First-principles data

PbTlPt₅ [P4/mmm, no. 123] was studied in GGA-PBE, where its calculated band gap equals 0.00 eV.